compound & space group & functional & remark & result \\
\hline
In4NP2As & Amm2 & PET-OMAD-S (machine-learned potential) & without LO-TO splitting & maximum zone-center phonon frequency (no LO-TO splitting) 438 1/cm \\
NbPt$_{3}$ & P4/mmm & GGA-PBEsol & - & room-temperature resistivity 10.6 μΩ·cm \\
V$_{2}$Pt$_{3}$ & I4/mmm & HSE & - & formation energy -0.65 eV/atom \\
ScAlIr$_{2}$ & P4/mmm & TPSS & doubtful: it includes the strain energy of another functional's geometry & alloy formation enthalpy from the Pm$\bar{3}$m parent compounds ScIr and AlIr 3.084 meV per atom \\